Computed values

compound; system; method; remark; result
Zr substituting for Si at the coincidence interface of Si-terminated CoSi2(111) with Ta-terminated WC-type TaN(0001); substituting on the most open Si site, one solute atom per 0.86 nm², matched at 7:12 surface cells, rotated by 10.9°, TaN strained by -2.2% and -2.2%; r2SCAN; "not checked against measurements; an idealized interface, with no sites tried inside the TaN"; ΔE_seg from a substitutional site in bulk CoSi₂ (negative = attractive) 1.21 eV
S substituting for Co at the Σ9 (221)[1-10] symmetric tilt grain boundary in fluorite CoSi2; one solute atom per 1.27 nm²; RPBE; not checked against measurements; impurity segregation energy at the most favourable site with respect to a substitutional lattice site in bulk CoSi₂ (negative = exothermic) 0.07 eV